Simulation summary

trigonal AuCuSn<sub>2</sub> [P-3m1, no. 164] was studied in GGA-PBE, where its formation energy from the elements equals 0.0 eV per atom.
A (100)-oriented film of LaGaAl (slab thickness of about 13 Å, indexed in the ordered cell, Al atoms nearest the surface replaced with Zn) was studied in GGA-PBE, where its electronic DOS in a window of about ±0.2 eV centered on the Fermi energy equals 0.935 states/eV per atom.
The (11-20) facet of hexagonal Li<sub>3</sub>Sb (lithium antimonide) [P6<sub>3</sub>/mmc, no. 194] (d<sub>slab</sub> = 6.8 Å) was studied in GGA-PBE, where its theoretical VBM–CBM gap equals 0.8 eV. Experimentally, Li3Sb (hexagonal, P63/mmc) has a band gap of 1.0 eV (n-type).
Within MACE-MPA-0 (machine-learned potential), AlB3Sb4 [P-43m] is found to have a ΔH<sub>mix</sub> relative to BSb (F-43m) and AlSb (F-43m) of 114.2 meV per atom.
Within PBE+D3, the (100) surface of Mg2SnO4 [Pbam] (5.2 Å film) (remark: doubtful: it includes the strain energy of another functional's geometry) is found to have a specific surface energy of 1.8 J/m^2.
A Hf-for-Ba substitution (Hf<sub>Ba</sub>) in tetragonal BaCuZnAs<sub>2</sub> [I-4m2, no. 119] (1 out of 5) was studied in GGA-PBE, where its cell length a equals 4.047 Å, its lattice constant c equals 13.82 Å, its average distance from the dopant site to its 20 nearest neighbors equals 3.784 Å and its atomic volume change ΔΩ/Ω<sub>0</sub> equals 2.108 %.
Within LDA, an isolated sheet of tetragonal AgPb<sub>4</sub>O<sub>4</sub>Cl [P4/n, no. 85] (2 layers thick) is found to have an electron affinity (EA) of 3.3 eV.
Within GGA-PBEsol, the (001) facet of rutile hafnia (d<sub>slab</sub> = 4.8 Å) is found to have an electron affinity (EA) of 2.2 eV. Experimentally, HfO2 (phase not stated) has an electron affinity of 2.5 eV.
The (11-20) facet of rhombohedral AgSnTeSe [R3m, no. 160] (d<sub>slab</sub> = 8.4 Å) was studied in GGA-PBE, where its electron affinity (EA) equals 4.7 eV.
Within BLYP, a (110)-oriented film of AgPb (about 13 Å thick, with gold in place of the outermost silver) is found to have an electronic DOS in a window of about ±0.2 eV centered on the Fermi energy of 0.460 states/eV per atom.
The (11-20) facet of trigonal FeCoNi [P3m1, no. 156] (d<sub>slab</sub> = 6.1 Å) was studied in PET-OMat-S (machine-learned potential), where its specific surface energy equals 2.4 J/m^2.
An isolated sheet of monoclinic SnZrF<sub>6</sub> [P2/c, no. 13] (2 layers thick) was studied in rev-vdW-DF2, where its electron affinity (EA) equals 2.4 eV.
Within GGA-PBE, the (110) facet of L10 PdAu [P4/mmm, no. 123] (d<sub>slab</sub> = 12.0 Å) is found to have a work function of 5.3 eV.
Within GGA-PBE, Al2GaB3N3P3 [P31m] is found to have a formation energy from the elements of -0.6 eV per atom.
The (11-20) facet of rhombohedral BiSb (bismuth antimonide) [R3m, no. 160] (d<sub>slab</sub> = 9.0 Å) was studied in LAK, where its theoretical VBM–CBM gap equals 0.2 eV.
Within r²SCAN+D3(BJ), monoclinic Te<sub>5</sub>Se [C2, no. 5] is found to have a formation energy from the elements of 0.0 eV per atom.
The (10-11) facet of rhombohedral CdAl<sub>4</sub> [R-3m, no. 166] (d<sub>slab</sub> = 10.0 Å) was studied in GGA-PBE, where its electronic DOS in a window of about ±0.2 eV centered on the Fermi energy equals 0.440 states/eV per atom.
The (110) facet of zircon-type BTaO<sub>4</sub> (d<sub>slab</sub> = 8.8 Å) was studied in HSE06@PBE, where its theoretical minimum direct band gap equals 5.328 eV.
orthorhombic BaCa<sub>3</sub>Zn<sub>2</sub>N<sub>4</sub> [Amm2, no. 38] was studied in PW91, where its theoretical largest spacing between adjacent energy levels near the Fermi level equals 0.375 eV and its theoretical electronic gap between occupied and empty levels equals 0.375 eV.
Within GGA-PBEsol, the (110) facet of rock-salt cesium chloride (d<sub>slab</sub> = 17.5 Å) is found to have an electron affinity (EA) of 1.3 eV.
The (11-20) facet of rhombohedral KTiSe<sub>2</sub> [R3m, no. 160] (d<sub>slab</sub> = 7.5 Å) was studied in LDA, where its work function equals 2.5 eV.
Within GGA-PBE, a N-for-O substitution (N<sub>O</sub>) (3-fold site) in tetragonal Zr<sub>2</sub>HfGeO<sub>8</sub> [I-4, no. 82] (1 out of 16) is found to have a net μ<sub>spin</sub> per cell of 1 μB and a maximum atom-resolved spin moment of 0.261 μB.
Within GGA-PBEsol, the (001) facet of α-iron (d<sub>slab</sub> = 8.4 Å) is found to have an electronic DOS in a window of about ±0.2 eV centered on the Fermi energy of 1.385 states/eV per atom, a spin polarisation of the electronic states near the Fermi level of -27.09 % and a maximum atom-resolved spin moment of 2.880 μB.
Within PET-MAD-S 1.6 (machine-learned potential), the (110) surface of rock-salt ZrC [Fm-3m] (11.6 Å film) is found to have a specific surface energy of 3.5 J/m^2. In the lab, ZrC (Fm-3m) shows a mean surface energy of 0.9 J/m².
An isolated sheet of portlandite CaH<sub>2</sub>O<sub>2</sub> (2 layers thick) was studied in HSE06@PBE, where its theoretical minimum direct band gap equals 5.373 eV.
Within GGA-PBEsol, the (110) facet of orthorhombic IrNi<sub>2</sub>Au [Pmmm, no. 47] (d<sub>slab</sub> = 4.3 Å) is found to have a magnetization M of 0.6 μB/atom.
Ag6LiInS4 [I222] was studied in PET-OMat-S (machine-learned potential) (remark: doubtful: it relaxed to a cell whose proportions differ from the given one's by over 8%), where its Debye characteristic temperature from elastic data equals 95.87 K.
Within rev-vdW-DF2, a neutral Te-on-W antisite in WMoSe2Te2 [P-6m2] (24-atom cell, from the pure elements) is found to have a formation energy of 4.3 eV.
Within LDA, trigonal Bi<sub>2</sub>Sb<sub>4</sub>Te<sub>5</sub>Se [P3m1, no. 156] is found to have a formation energy from the elements of -0.1 eV per atom.
Sb substituting for Bi in NiAs-type NiBi [P63/mmc] (25% Sb) was studied in rev-vdW-DF2, where its electronic DOS in a window of about ±0.4 eV centered on the Fermi energy equals 0.621 states/eV per atom.
Within GGA-PBEsol, the (100) surface of HfTiO4 [Pmn21] (7.8 Å film) is found to have an average nearest-neighbor distance of 1.845 Å, a vertical distance between the film's topmost and bottommost nuclei of 6.200 Å and a minimum atomic pair distance r<sub>min</sub> of 1.787 Å.
IrGa3 [P42/mnm] was studied in GGA-PBE, where its electronic DOS in a window of about ±0.4 eV centered on the Fermi energy equals 0.208 states/eV per atom.